Calculated properties

crystal; space group; theory; volume per atom [Å^3/atom]
AgHg2PdF8; P2/m; r²SCAN; 15.3